hexagonal Ho<sub>3</sub>Ta<sub>2</sub>B<sub>10</sub> [P6/mmm]
functional: PBE
remark: 4f moments left out
magnetic moment per atom: 0.00 μ_B/atom

orthorhombic CrNiSi [Cmcm]
functional: r2SCAN
magnetic moment per atom: 0.00 μ_B/atom

Cs6Ni2O7 [C2/m]
functional: r2SCAN
magnetic moment per atom: 0.00 μ_B/atom

BaBiO2Cl [Cmcm]
functional: r2SCAN+rVV10
magnetic moment per atom: 0.00 μ_B/atom

rhombohedral MnCr<sub>3</sub>Te<sub>6</sub> [R-3]
functional: PBE
magnetic moment per atom: 1.31 μ_B/atom

rhombohedral V<sub>2</sub>SCl<sub>2</sub> [R3m]
functional: HSE06
magnetic moment per atom: 0.00 μ_B/atom

tetragonal BaCo<sub>2</sub>N<sub>2</sub> [I4/mcm]
functional: PBE
magnetic moment per atom: 0.00 μ_B/atom

rhombohedral RbSb<sub>2</sub>O<sub>3</sub>I [R3m]
functional: r2SCAN+rVV10
magnetic moment per atom: 0.00 μ_B/atom

BaSrHg2O4 [R-3m]
functional: r2SCAN
magnetic moment per atom: 0.00 μ_B/atom

PdAuSn3Bi3 [R3m]
functional: r2SCAN
magnetic moment per atom: 0.00 μ_B/atom

orthorhombic IrO<sub>2</sub>H [Pnnm]
functional: r2SCAN+rVV10
magnetic moment per atom: 0.00 μ_B/atom

orthorhombic LaCeSc<sub>2</sub>O<sub>6</sub> [Pmc2<sub>1</sub>]
functional: r2SCAN+U
magnetic moment per atom: 0.00 μ_B/atom

YVGe [P4/nmm]
functional: r2SCAN
magnetic moment per atom: 0.21 μ_B/atom

tetragonal KCuGaF<sub>6</sub> [P-42<sub>1</sub>m]
functional: HSE06+D3
magnetic moment per atom: 0.00 μ_B/atom

hexagonal CaGaAl [P-6m2]
functional: r2SCAN
magnetic moment per atom: 0.00 μ_B/atom

orthorhombic Nb<sub>3</sub>BeGa [Pmc2<sub>1</sub>]
functional: r2SCAN
magnetic moment per atom: 0.00 μ_B/atom

hexagonal MnTa<sub>3</sub>O<sub>6</sub> [P6<sub>3</sub>/mcm]
functional: PBE
magnetic moment per atom: 0.00 μ_B/atom

AlFr3Cl6 [C2/c, #15]
functional: r2SCAN+rVV10
magnetic moment per atom: 0.00 μ_B/atom

orthorhombic Ba<sub>2</sub>LaGaTe<sub>5</sub> [Cmc2<sub>1</sub>]
functional: r2SCAN+rVV10
magnetic moment per atom: 0.00 μ_B/atom

tetragonal MgBe<sub>3</sub>Se<sub>4</sub> [I-42m]
functional: r2SCANh
magnetic moment per atom: 0.00 μ_B/atom

triclinic Fe<sub>3</sub>OCl<sub>6</sub> [P-1]
functional: r2SCAN+U+rVV10
magnetic moment per atom: 0.00 μ_B/atom

rhombohedral GdInSe<sub>2</sub> [R-3m]
functional: r2SCAN+rVV10
magnetic moment per atom: 0.00 μ_B/atom

Na3ScO3 [R-3c]
functional: r2SCAN
magnetic moment per atom: 0.00 μ_B/atom

Cu2HgHfTe4 [P-42m]
functional: HSEsol
magnetic moment per atom: 0.00 μ_B/atom

full-Heusler Co<sub>2</sub>FeAl
functional: PBE
magnetic moment per atom: 1.25 μ_B/atom
expt.: saturation moment per atom 1.23 μB (L2_1)

rhombohedral NaInSe<sub>2</sub> [R-3m]
functional: HSEsol
magnetic moment per atom: 0.00 μ_B/atom

TlHgF3 [R3c]
functional: r2SCAN
magnetic moment per atom: 0.00 μ_B/atom

orthorhombic EuRhPt [Imma]
functional: r2SCAN
magnetic moment per atom: 2.23 μ_B/atom

tetragonal K<sub>4</sub>AsI [I4<sub>1</sub>/amd]
functional: r2SCAN
magnetic moment per atom: 0.00 μ_B/atom

Pb2MgF6 [Aea2]
functional: PBE
magnetic moment per atom: 0.00 μ_B/atom

orthorhombic KTaSe<sub>3</sub> [Cmc2<sub>1</sub>]
functional: r2SCAN+rVV10
magnetic moment per atom: 0.00 μ_B/atom

tetragonal Ir<sub>4</sub>PbB<sub>4</sub> [P4<sub>2</sub>/n]
functional: PBE
magnetic moment per atom: 0.00 μ_B/atom